Relaxed structures from a DFT study of these cases:
- a Si vacancy with added H near the interface of Si3N4 on Si(001)
- a Si vacancy near the interface of Si3N4 on Si(001)

They can include metastable forms and reference structures, such as a clean host or a free molecule. Learned potentials proposed many of the starting structures, and made any amorphous part.

A periodic cell (H19N72Si162, charge +1), relaxed in HSE06:
253
Lattice="11.5491 0 0 0 11.5491 0 0.5542 0.4135 28.1478" pbc="T T T"
N 6.872 3.529 0.039
Si 6.568 8.944 0.046
N 11.418 5.009 0.105
N 6.556 10.631 0.126
H 0.101 5.98 0.264
N 4.052 3.942 0.468
N 4.163 0.22 0.577
Si 9.716 0.452 0.805
Si 9.936 4.545 0.987
Si 9.727 8.468 0.969
Si 2.497 3.465 1.151
Si 5.651 3.8 1.221
Si 2.556 11.522 1.245
Si 2.828 7.726 1.355
Si 5.649 11.41 1.418
Si 5.221 7.832 1.565
Si 9.972 2.361 2.226
Si 2.136 5.66 2.353
Si 9.782 6.385 2.373
Si 5.896 5.805 2.519
Si 9.64 10.204 2.486
Si 5.996 1.915 2.585
Si 2.176 9.643 2.592
Si 2.276 1.808 2.712
Si 5.726 9.678 2.942
Si 8.043 2.158 3.733
Si 0.191 6.051 3.703
Si 0.206 2.146 3.796
Si 7.888 6.046 3.773
Si 0.105 9.884 3.774
Si 3.975 5.77 3.894
Si 7.838 9.848 3.96
Si 4.153 1.929 4.067
Si 3.85 9.736 4.234
Si 0.184 4.109 5.116
Si 7.939 4.079 5.122
Si 0.167 7.922 5.14
Si 0.167 0.223 5.204
Si 7.903 0.268 5.237
Si 7.868 7.88 5.241
Si 4.053 3.928 5.31
Si 3.956 7.696 5.324
Si 4.011 0.122 5.508
Si 9.833 4.063 6.529
Si 9.815 0.178 6.62
Si 2.064 4.033 6.566
Si 6.03 4.034 6.564
Si 2.016 7.842 6.607
Si 5.947 7.834 6.592
Si 9.817 7.85 6.563
Si 2.013 0.2 6.697
Si 6.022 0.184 6.694
Si 9.816 2.159 7.929
Si 2.039 2.157 7.988
Si 5.983 2.15 7.982
Si 2.047 5.935 7.96
Si 5.982 5.935 7.96
Si 9.817 5.946 7.963
Si 5.985 9.744 7.969
Si 2.059 9.756 7.971
Si 9.81 9.757 7.962
Si 4.011 2.161 9.289
Si 7.909 2.158 9.327
Si 7.884 5.944 9.341
Si 4.012 5.979 9.262
Si 4.021 9.745 9.276
Si 11.692 2.159 9.36
Si 11.72 5.929 9.366
Si 7.888 9.725 9.351
Si 11.718 9.733 9.367
Si 4.018 0.154 10.533
Si 7.908 0.183 10.591
Si 11.705 0.179 10.621
Si 3.998 4.105 10.645
Si 7.872 4.057 10.75
Si 4.017 7.843 10.706
Si 11.723 4.053 10.777
Si 7.866 7.814 10.771
Si 11.737 7.813 10.78
Si 2.122 0.195 11.906
Si 5.938 0.206 11.864
Si 9.798 11.679 11.981
Si 2.156 4.094 12.108
Si 5.868 4.095 12.057
Si 9.796 4.057 12.123
Si 5.9 7.826 12.134
Si 9.797 7.778 12.132
Si 2.142 7.834 12.156
Si 5.635 2.09 13.212
Si 9.797 2.049 13.305
Si 2.395 2.082 13.257
Si 2.09 9.885 13.332
Si 5.976 9.892 13.275
Si 9.798 9.763 13.362
Si 5.858 5.907 13.616
Si 9.8 5.908 13.617
Si 2.161 5.931 13.656
Si 7.679 2.004 14.495
Si 0.339 2.016 14.554
Si 4.056 10.16 14.574
Si 7.86 9.749 14.679
Si 11.719 9.795 14.709
Si 7.804 5.837 14.941
Si 11.765 5.921 15.007
Si 4.024 6.028 15.235
H 4.209 1.682 15.661
Si 7.839 11.731 15.924
Si 4.129 8.348 15.985
Si 11.672 11.745 16.008
Si 7.817 3.71 16.065
Si 11.737 3.765 16.082
Si 7.776 7.873 16.145
Si 11.836 7.993 16.239
Si 4.053 0.326 16.258
H 9.612 9.82 17.127
Si 9.699 0.681 17.262
Si 9.784 3.134 17.268
Si 9.743 8.329 17.305
Si 3.978 4.278 17.443
Si 2.338 8.707 17.392
Si 1.984 11.798 17.433
Si 5.931 8.55 17.473
Si 6.078 11.672 17.457
Si 6.195 3.188 17.713
Si 1.751 3.291 17.789
N 6.153 10.112 18.244
N 2.105 10.253 18.277
N 6.338 1.536 18.502
N 1.596 1.636 18.518
N 2.752 7.422 18.52
N 5.631 7.35 18.7
H 6.385 6.688 18.845
N 9.797 3.981 18.868
H 11.568 7.192 18.869
H 6.924 10.063 18.92
N 6.69 4.333 18.974
N 1.274 4.537 18.952
N 4.003 5.034 19.246
Si 4.157 6.854 19.37
N 11.134 9.889 19.44
Si 9.933 11.155 19.396
Si 1.335 7.336 19.518
Si 9.825 8.715 19.618
Si 8.251 4.061 19.705
Si 11.291 4.236 19.779
Si 1.24 10.152 19.8
Si 0.769 1.357 20.081
N 8.757 10.075 20.121
N 10.662 0.863 20.241
Si 5.405 4.262 20.182
Si 6.452 1.676 20.253
Si 2.399 4.882 20.263
H 10.041 1.631 20.468
N 1.632 8.721 20.532
N 7.841 2.628 20.653
N 5.12 2.688 20.705
N 0.507 2.927 20.672
N 1.722 6.33 20.799
N 1.59 11.527 20.826
H 4.036 10.293 20.868
N 9.308 7.764 20.992
H 6.174 8.721 20.995
N 8.403 5.053 21.112
N 4.121 7.112 21.127
N 10.947 5.061 21.282
N 6.014 0.559 21.526
H 6.522 5.795 21.539
Si 2.56 7.715 21.518
N 5.763 5.13 21.601
Si 8.374 9.223 21.612
Si 9.605 6.161 21.706
N 6.646 9.225 21.74
N 3.117 4.369 21.755
N 4.01 10.402 21.882
Si 8.328 3.594 22.025
Si 11.259 3.49 22.065
Si 4.902 1.778 22.172
Si 4.281 5.695 22.201
Si 2.667 11.468 22.236
Si 5.721 10.569 22.311
N 3.186 1.572 22.351
N 9.803 2.77 22.399
H 11.608 8.757 22.505
Si 2.524 3.101 22.819
H 11.036 11.571 22.816
N 11.323 7.952 23.048
N 2.432 8.073 23.104
N 0.847 3.054 23.219
N 8.993 9.542 23.235
N 9.3 6.422 23.433
N 8.015 3.807 23.724
N 5.457 2.019 23.82
Si 9.837 8.085 23.84
N 2.111 10.837 23.803
N 10.908 11.53 23.824
N 8.241 0.942 23.875
Si 9.126 2.408 23.925
N 4.242 5.937 23.897
Si 1.125 7.423 23.936
N 6.076 10.811 24.013
N 1.391 5.782 24.085
H 4.448 7.923 24.247
Si 9.248 11.079 24.195
N 3.116 3.527 24.345
Si 2.682 9.248 24.313
Si 6.607 0.869 24.457
H 0.637 5.268 24.533
Si 8.412 5.325 24.499
Si 2.853 5.192 24.747
N 4.315 8.828 24.685
Si 12.011 2.748 24.846
Si 0.819 11.544 24.78
N 7.058 6.291 24.896
Si 5.509 5.637 25.02
N 10.306 2.521 25.079
Si 4.483 2.784 25.071
N 1.417 8.438 25.315
Si 5.575 9.762 25.301
N 1.32 1.488 25.531
N 10.114 8.405 25.556
N 5.242 4.137 25.785
N 11.972 4.091 25.9
N 8.818 10.831 25.864
N 9.137 4.887 26.025
N 11.914 10.717 26.15
N 6.587 1 26.194
N 3.941 1.724 26.314
Si 10.333 3.729 26.263
N 6.993 8.833 26.288
Si 11.677 9.044 26.261
Si 8.831 9.222 26.363
N 2.831 5.328 26.482
Si 6.78 7.069 26.452
N 4.759 10.571 26.527
N 5.201 6.513 26.559
Si 2.325 1.714 26.949
Si 5.05 0.623 27.008
H 4.05 10.03 27.001
Si 8.01 11.931 27.044
Si 4.455 5.055 27.072
Si 1.436 4.568 27.167
H 10.291 3.244 27.643
Si 8.595 5.08 27.693
N 7.797 6.579 27.699
Si 12.007 11.077 27.831
N 9.042 1.323 27.907
N 2.083 3.18 27.941
N 11.608 9.253 28.023
N 2.045 11.886 28.004
H 7.767 2.977 28.135
H 8.387 7.311 28.081
H 3.005 8.325 28.072
N 8.849 8.993 28.068

A periodic cell (H19N72Si162, net moment 1 μB), relaxed in HSE06:
253
Lattice="11.5491 0 0 0 11.5491 0 0.5542 0.4135 28.1478" pbc="T T T"
N 6.873 3.529 0.037
Si 6.561 8.943 0.034
N 11.415 5.008 0.112
N 6.553 10.63 0.125
H 0.095 5.982 0.261
N 4.048 3.939 0.468
N 4.159 0.223 0.578
Si 9.712 0.451 0.799
Si 9.929 4.55 0.985
Si 9.719 8.469 0.962
Si 2.495 3.46 1.145
Si 5.648 3.798 1.214
Si 2.553 11.519 1.239
Si 2.829 7.722 1.341
Si 5.646 11.408 1.413
Si 5.22 7.832 1.556
Si 9.968 2.363 2.217
Si 2.136 5.657 2.339
Si 9.78 6.39 2.37
Si 5.893 5.804 2.507
Si 9.638 10.203 2.48
Si 5.995 1.914 2.576
Si 2.177 9.638 2.58
Si 2.275 1.806 2.706
Si 5.721 9.677 2.934
Si 8.04 2.161 3.724
Si 0.196 6.053 3.69
Si 0.206 2.151 3.785
Si 7.882 6.049 3.764
Si 0.109 9.884 3.759
Si 3.974 5.77 3.883
Si 7.833 9.848 3.95
Si 4.153 1.931 4.058
Si 3.847 9.737 4.225
Si 0.189 4.114 5.104
Si 7.938 4.083 5.113
Si 0.182 7.923 5.124
Si 0.173 0.224 5.184
Si 7.901 0.27 5.22
Si 7.86 7.883 5.232
Si 4.054 3.931 5.301
Si 3.957 7.697 5.312
Si 4.013 0.124 5.496
Si 9.837 4.07 6.513
Si 9.825 7.852 6.527
Si 9.82 0.18 6.589
Si 2.068 4.037 6.559
Si 6.029 4.037 6.556
Si 2.027 7.846 6.603
Si 5.938 7.837 6.59
Si 2.016 0.204 6.682
Si 6.023 0.187 6.68
Si 9.825 2.156 7.897
Si 9.826 5.964 7.936
Si 9.82 9.755 7.916
Si 2.043 2.158 7.976
Si 5.99 2.151 7.969
Si 2.057 5.938 7.957
Si 5.976 5.937 7.957
Si 2.07 9.766 7.962
Si 5.981 9.753 7.963
Si 4.017 2.158 9.276
Si 7.929 2.156 9.295
Si 11.692 2.157 9.337
Si 11.723 5.944 9.347
Si 4.013 5.966 9.28
Si 7.898 5.969 9.307
Si 7.91 9.724 9.305
Si 11.713 9.737 9.33
Si 4.023 9.773 9.287
Si 7.939 0.167 10.544
Si 4.027 0.186 10.566
Si 11.707 0.17 10.591
Si 4.01 4.073 10.66
Si 7.916 4.077 10.687
Si 11.725 4.059 10.739
Si 7.873 7.838 10.747
Si 4.017 7.857 10.695
Si 11.734 7.836 10.757
Si 6.002 0.19 11.831
Si 2.097 0.192 11.907
Si 5.947 4.108 11.988
Si 9.809 11.674 11.957
Si 2.131 4.079 12.088
Si 9.81 4.07 12.097
Si 9.798 7.785 12.114
Si 2.135 7.867 12.135
Si 5.907 7.869 12.113
Si 5.98 2.101 13.157
Si 2.064 2.073 13.274
Si 9.799 2.055 13.272
Si 9.792 9.765 13.349
Si 5.952 9.926 13.299
Si 2.094 9.905 13.351
Si 5.904 5.919 13.521
Si 2.124 5.938 13.57
Si 9.804 5.914 13.602
H 4.744 2.043 13.992
Si 7.845 2.012 14.529
Si 11.722 2.015 14.6
Si 4.037 10.302 14.622
Si 7.857 9.754 14.675
Si 11.704 9.786 14.705
Si 7.806 5.845 14.924
Si 4.027 5.908 15.009
Si 11.769 5.918 14.992
Si 4.106 8.331 15.924
Si 7.832 11.722 15.938
Si 11.634 11.718 16.024
Si 7.847 3.731 16.083
Si 11.736 3.778 16.111
Si 7.763 7.878 16.139
Si 3.978 0.71 16.241
Si 11.838 7.984 16.236
Si 3.981 3.288 16.684
H 9.617 9.808 17.128
Si 9.681 0.679 17.293
Si 9.793 3.153 17.286
Si 9.739 8.316 17.3
Si 5.88 8.535 17.442
Si 2.354 8.681 17.39
Si 6.01 11.721 17.42
Si 1.963 11.795 17.436
Si 6.208 3.133 17.701
Si 1.773 3.221 17.793
N 6.03 10.132 18.163
N 2.106 10.241 18.257
N 6.382 1.503 18.523
N 1.515 1.589 18.534
N 2.765 7.42 18.527
N 5.631 7.363 18.7
H 6.36 6.659 18.753
N 9.802 3.984 18.882
H 11.587 7.179 18.878
H 6.737 10.095 18.905
N 6.659 4.304 18.959
N 1.335 4.481 18.963
N 4.021 5.079 19.43
Si 4.17 6.814 19.391
N 11.128 9.886 19.441
Si 9.916 11.146 19.417
Si 1.358 7.323 19.525
Si 9.821 8.707 19.614
Si 8.233 4.056 19.697
Si 11.324 4.223 19.777
Si 1.242 10.14 19.793
Si 0.724 1.331 20.104
N 8.741 10.055 20.115
Si 5.369 4.278 20.19
N 10.623 0.827 20.314
Si 6.451 1.675 20.266
Si 2.477 4.881 20.261
H 10.005 1.598 20.545
N 1.636 8.717 20.537
N 7.836 2.628 20.662
N 5.115 2.681 20.71
N 0.474 2.9 20.684
N 1.749 6.322 20.803
N 1.579 11.512 20.832
H 4.01 10.242 20.892
N 9.307 7.759 20.992
N 8.399 5.055 21.101
H 6.125 8.644 21.08
N 4.157 7.158 21.17
N 10.954 5.062 21.278
N 6.009 0.556 21.541
Si 2.58 7.71 21.521
H 6.526 5.767 21.592
Si 8.357 9.21 21.602
N 5.782 5.087 21.66
Si 9.606 6.153 21.694
N 6.631 9.219 21.749
N 3.094 4.364 21.81
N 3.999 10.399 21.899
Si 8.306 3.606 22.025
Si 11.248 3.493 22.067
Si 4.887 1.782 22.171
Si 4.288 5.692 22.204
Si 2.655 11.466 22.239
Si 5.71 10.567 22.313
N 3.172 1.568 22.37
N 9.785 2.791 22.412
H 11.602 8.734 22.474
Si 2.508 3.101 22.839
H 11.023 11.575 22.813
N 11.313 7.952 23.048
N 2.415 8.074 23.108
N 0.828 3.046 23.23
N 8.98 9.542 23.229
N 9.288 6.421 23.426
N 7.996 3.812 23.733
N 5.443 2.022 23.827
Si 9.825 8.086 23.828
N 2.098 10.837 23.811
N 10.894 11.532 23.822
N 8.228 0.945 23.877
Si 9.108 2.417 23.928
N 4.228 5.939 23.911
Si 1.112 7.421 23.933
N 6.063 10.812 24.019
N 1.372 5.782 24.104
Si 9.234 11.08 24.186
H 4.43 7.92 24.257
Si 2.667 9.246 24.311
N 3.089 3.519 24.377
Si 6.592 0.873 24.454
H 0.617 5.269 24.547
Si 8.4 5.33 24.494
Si 2.84 5.193 24.749
N 4.299 8.826 24.697
Si 0.804 11.541 24.778
Si 11.992 2.744 24.852
N 7.047 6.293 24.901
Si 5.497 5.635 25.02
N 10.286 2.518 25.089
Si 4.471 2.785 25.075
N 1.404 8.435 25.318
Si 5.56 9.762 25.3
N 1.301 1.483 25.54
N 10.102 8.402 25.55
N 5.236 4.135 25.792
N 11.956 4.084 25.913
N 8.808 10.831 25.86
N 9.13 4.897 26.024
N 11.896 10.715 26.149
N 6.579 1 26.196
N 3.932 1.72 26.319
Si 10.317 3.73 26.264
N 6.984 8.832 26.291
Si 11.664 9.04 26.255
Si 8.822 9.22 26.355
N 2.821 5.33 26.491
Si 6.77 7.067 26.453
N 4.758 10.567 26.538
N 5.193 6.512 26.567
Si 2.315 1.71 26.946
Si 5.044 0.623 27.007
H 4.033 10.035 26.997
Si 8.003 11.93 27.037
Si 4.446 5.055 27.072
Si 1.429 4.566 27.168
H 10.261 3.252 27.647
Si 8.589 5.086 27.689
N 7.786 6.58 27.705
Si 12 11.073 27.826
N 9.034 1.319 27.907
N 2.075 3.176 27.943
N 11.603 9.249 28.021
N 2.038 11.881 28.003
H 7.767 2.976 28.129
H 8.382 7.314 28.077
H 3.006 8.322 28.059
N 8.843 8.993 28.062

A periodic cell (H19N72Si162, net moment 1 μB), relaxed in HSE06:
253
Lattice="11.5491 0 0 0 11.5491 0 0.5542 0.4135 28.1478" pbc="T T T"
N 6.866 3.529 0.032
Si 6.562 8.941 0.042
N 11.41 5.007 0.097
N 6.548 10.629 0.117
H 0.104 5.973 0.269
N 4.047 3.94 0.46
N 4.157 0.219 0.568
Si 9.709 0.449 0.804
Si 9.931 4.543 0.984
Si 9.722 8.465 0.965
Si 2.492 3.465 1.146
Si 5.646 3.8 1.217
Si 2.55 11.521 1.239
Si 2.824 7.726 1.352
Si 5.643 11.409 1.412
Si 5.217 7.83 1.563
Si 9.965 2.358 2.226
Si 2.133 5.66 2.351
Si 9.777 6.383 2.372
Si 5.891 5.803 2.517
Si 9.636 10.199 2.483
Si 5.99 1.914 2.582
Si 2.172 9.644 2.589
Si 2.271 1.808 2.708
Si 5.721 9.679 2.937
Si 8.035 2.157 3.734
Si 0.189 6.05 3.703
Si 0.201 2.145 3.796
Si 7.882 6.045 3.774
Si 0.102 9.883 3.774
Si 3.97 5.769 3.894
Si 7.832 9.848 3.959
Si 4.146 1.929 4.066
Si 3.846 9.736 4.233
Si 0.181 4.108 5.118
Si 7.932 4.078 5.125
Si 0.168 7.921 5.142
Si 0.164 0.222 5.206
Si 7.897 0.267 5.239
Si 7.859 7.881 5.243
Si 4.048 3.927 5.312
Si 3.95 7.697 5.325
Si 4.006 0.122 5.508
Si 9.829 4.062 6.53
Si 9.81 0.179 6.621
Si 2.061 4.03 6.572
Si 6.023 4.031 6.57
Si 2.016 7.841 6.616
Si 5.937 7.833 6.601
Si 9.813 7.85 6.558
Si 2.01 0.2 6.702
Si 6.015 0.184 6.698
Si 9.811 2.159 7.933
Si 5.976 2.149 7.991
Si 2.037 2.155 7.997
Si 2.047 5.932 7.97
Si 5.972 5.932 7.969
Si 9.813 5.95 7.959
Si 5.975 9.746 7.979
Si 2.059 9.758 7.98
Si 9.807 9.754 7.958
Si 4.006 2.157 9.304
Si 7.907 2.158 9.331
Si 7.884 5.943 9.337
Si 4.006 5.96 9.286
Si 7.887 9.728 9.348
Si 4.016 9.76 9.299
Si 11.686 2.159 9.366
Si 11.713 5.925 9.366
Si 11.712 9.738 9.367
Si 4.012 0.166 10.575
Si 7.897 0.179 10.593
Si 11.709 0.176 10.628
Si 3.994 4.085 10.682
Si 4.011 7.841 10.709
Si 7.864 4.064 10.75
Si 11.728 4.056 10.783
Si 7.861 7.814 10.766
Si 11.732 7.814 10.776
Si 2.101 0.242 11.937
Si 5.951 0.247 11.888
Si 9.792 11.69 11.975
Si 2.137 4.04 12.134
Si 5.884 4.048 12.074
Si 9.792 4.046 12.114
Si 5.898 7.827 12.134
Si 9.792 7.779 12.13
Si 2.134 7.835 12.157
Si 9.789 2.05 13.322
Si 5.626 2.084 13.308
Si 2.08 9.896 13.318
Si 5.973 9.904 13.262
Si 2.4 2.072 13.376
Si 9.792 9.77 13.353
Si 2.148 5.915 13.638
Si 5.859 5.892 13.597
Si 9.794 5.901 13.607
Si 0.301 2.014 14.516
Si 7.702 2.005 14.456
Si 4.05 10.172 14.56
Si 7.854 9.754 14.673
Si 11.713 9.799 14.702
Si 7.799 5.831 14.934
Si 11.758 5.914 15
Si 4.018 6.029 15.209
H 4.206 1.692 15.653
Si 7.833 11.742 15.91
Si 7.819 3.696 16.046
Si 4.122 8.351 15.966
Si 11.66 11.756 15.994
Si 11.723 3.75 16.064
Si 7.77 7.87 16.131
Si 4.042 0.336 16.247
Si 11.827 7.99 16.226
H 9.605 9.818 17.138
Si 9.69 0.676 17.254
Si 9.778 3.129 17.259
Si 9.735 8.325 17.295
Si 3.97 4.271 17.421
Si 2.33 8.705 17.376
Si 6.067 11.67 17.437
Si 1.975 11.796 17.414
Si 5.923 8.549 17.456
Si 6.191 3.184 17.692
Si 1.741 3.287 17.768
N 6.146 10.11 18.231
N 2.095 10.25 18.266
N 6.33 1.533 18.493
N 1.588 1.633 18.51
N 2.747 7.423 18.512
N 5.627 7.35 18.691
H 6.376 6.679 18.818
N 9.79 3.978 18.866
N 1.268 4.533 18.942
H 11.561 7.191 18.863
H 6.929 10.061 18.893
N 6.684 4.329 18.963
N 3.996 5.032 19.238
Si 4.152 6.851 19.355
N 11.127 9.886 19.441
Si 9.926 11.154 19.383
Si 1.331 7.335 19.505
Si 9.819 8.712 19.607
Si 8.244 4.058 19.694
Si 11.286 4.234 19.767
Si 1.235 10.149 19.786
Si 0.761 1.355 20.066
N 8.751 10.071 20.116
N 10.656 0.856 20.242
Si 6.444 1.674 20.237
Si 5.398 4.259 20.165
Si 2.394 4.88 20.246
H 10.035 1.631 20.444
N 1.627 8.72 20.524
N 7.831 2.626 20.646
N 5.112 2.686 20.695
N 0.5 2.924 20.664
N 1.717 6.328 20.788
N 1.585 11.525 20.816
H 4.027 10.281 20.863
N 9.303 7.762 20.989
H 6.172 8.726 20.98
N 8.395 5.051 21.104
N 4.116 7.109 21.117
N 10.941 5.059 21.275
N 6.008 0.558 21.517
H 6.512 5.79 21.525
Si 2.555 7.711 21.505
N 5.755 5.122 21.59
Si 8.37 9.221 21.601
N 3.107 4.368 21.745
Si 9.598 6.157 21.696
N 6.64 9.223 21.734
N 4.004 10.4 21.876
Si 8.319 3.592 22.014
Si 11.252 3.488 22.054
Si 4.896 1.777 22.16
Si 4.274 5.691 22.187
Si 2.659 11.466 22.222
N 3.18 1.57 22.345
Si 5.716 10.568 22.3
N 9.795 2.772 22.393
H 11.601 8.746 22.482
Si 2.516 3.1 22.807
H 11.029 11.565 22.807
N 11.317 7.952 23.042
N 2.427 8.07 23.094
N 0.84 3.053 23.211
N 8.985 9.54 23.229
N 9.294 6.42 23.426
N 8.006 3.805 23.718
N 5.451 2.018 23.812
Si 9.83 8.084 23.83
N 2.105 10.836 23.794
N 10.901 11.529 23.816
N 8.235 0.94 23.868
Si 9.119 2.408 23.916
N 4.236 5.934 23.886
Si 1.119 7.423 23.926
N 6.07 10.809 24.004
N 1.384 5.781 24.08
H 4.442 7.922 24.237
Si 9.242 11.076 24.187
N 3.109 3.525 24.335
Si 2.676 9.247 24.301
Si 6.6 0.868 24.448
H 0.629 5.267 24.526
Si 8.406 5.323 24.49
Si 2.847 5.19 24.737
N 4.308 8.826 24.677
Si 12.004 2.746 24.837
Si 0.813 11.542 24.771
N 7.051 6.288 24.889
Si 5.502 5.634 25.01
N 10.299 2.519 25.072
Si 4.476 2.782 25.06
N 1.412 8.437 25.306
Si 5.569 9.761 25.291
N 1.313 1.487 25.523
N 10.108 8.403 25.548
N 5.235 4.134 25.775
N 11.965 4.089 25.893
N 8.811 10.829 25.856
N 9.13 4.884 26.018
N 11.908 10.716 26.142
N 6.581 0.998 26.186
N 3.934 1.721 26.305
Si 10.326 3.726 26.256
N 6.987 8.831 26.279
Si 11.671 9.043 26.253
Si 6.773 7.067 26.444
Si 8.825 9.219 26.356
N 2.825 5.325 26.473
N 5.194 6.51 26.55
N 4.753 10.569 26.517
Si 2.319 1.712 26.942
Si 5.044 0.622 27
H 4.047 10.028 26.994
Si 8.004 11.928 27.037
Si 4.449 5.052 27.064
Si 1.43 4.566 27.16
H 10.283 3.241 27.636
Si 8.59 5.078 27.687
N 7.792 6.577 27.689
Si 12 11.076 27.824
N 9.037 1.318 27.9
N 2.078 3.178 27.933
N 11.602 9.252 28.015
N 2.039 11.884 27.996
H 7.761 2.976 28.131
H 8.379 7.31 28.075
H 3.003 8.324 28.068
N 8.843 8.991 28.061
